First-principles data

Task: estimate the r2SCAN with semicore states result for an In atom (bonded to 5 O at 2.03 to 2.28 Å) in amorphous InGaZnO4 of low density (4.75 g/cm³) (defect-free, quenched sample 1) (remark: such values missed their lab check, which had only other elements; a learned potential made the glass).
Answer: indium-115 quadrupolar coupling C_Q 265 MHz